Calculated properties

Boltzmann equation in PET-MAD, on a structure that the potential relaxed and DFT didn't run on LiIn3GaP3TeS (space group Imm2), temperature: 300 finished: κ_C/(κ_P + κ_C) at 300 K (phonon BTE, ML potential) = 0.69 %, 4ph share of the total scattering rate of heat-carrying phonons at 300 K (phonon BTE with an ML potential) = 16.9 %, MFP below which phonons contribute 50% of κ_lat at 300 K (ML potential, BTE) = 107.7 nm, 300 K lattice thermal conductivity (LTC) along a from the Peierls–Boltzmann equation using a machine-learned potential = 18.01 W/m·K, κ_ph,b (300 K, MLIP + BTE) = 17.13 W/m·K, c-axis phonon thermal conductivity κ_ph at T = 300 K (Boltzmann transport equation, MLFF) = 4.03 W/m·K
r2SCAN meta-GGA run on gallium vanadate (space group Pc) finished: computed smallest direct gap = 3.82 eV
r2SCAN+rVV10 run on Sc3Se4 (space group Pm-3m) finished: E_f = -1.86 eV/atom
r2SCAN meta-GGA run on aluminum arsenide (space group P6_3mc) finished: density = 3.70 g/cm^3, energy relative to competing phases = -624 meV/atom, E_coh = 3.85 eV/atom [experiment: AlAs (F-43m): density = 3.79 g/cm³ (298 K); AlAs (zincblende, F-43m): cohesive energy = 179 kcal/mol]
r2SCAN meta-GGA run on NiSn2 (space group Fm-3m), (111) surface, spin polarisation off finished: work function φ = 4.33 eV
PBEsol with the coupling to phonons, with spin-orbit coupling run on La2PbSe (space group P4/mmm) finished: linear specific heat coefficient including spin-orbit effects = 2.65 mJ/(mol K²)
HSE06, on the structure from r2SCAN+rVV10 run on wurtzite indium antimonide finished: HSE06 electronic dielectric constant = 13.21 [experiment: InSb (F-43m): electronic permittivity = 15.68 (n-type)]
r2SCAN meta-GGA run on SrIn (space group Fdd2) finished: hyperbolic window width ΔE = 0.00 eV, C* = 2, perceptual lightness L* = 82, a* = 0.00, b* color value (+ yellow, − blue) = 2, integrated solar absorptance A_sol of an optically flat surface = 41 %
HSE06 hybrid DFT run on Li4Ni3Ti2O9 (space group C2/m) finished: computed E_g = 3.66 eV
r2SCAN+U run on Cu3Sc2AlO6 (space group P6_3/mcm) finished: magnetic moment per atom = 0.00 μB per atom
r2SCAN meta-GGA run on Cs5KTi2O7 (space group P-1) finished: magnetic moment per atom = 0.00 μB per atom
an index that was given by hand run on RuTeSe (space group P2_13), gap: HSE06, wavelength: 365, period: 100, width: 30, height: 150 (remark: with an index that was given by hand) finished: extinction ratio of the wire-grid polariser at a wavelength of 365 nm = 65.0 dB, optical transmission through the wire-grid polarizer (WGP) at 365 nm = 58 %, index of refraction of the film at 365 nm = 4.00, film extinction coefficient at 365 nm = 2.41